First-principles data

[HSE06] MgCd₂SSe₂ (#44), Bi_{Se}, 1 out of 10: calculated widest gap near the Fermi level = 0.853 eV, calculated gap between filled and empty levels = 0.853 eV, net spin moment of the cell = 1 μB, largest spin moment on one atom = 0.297 μB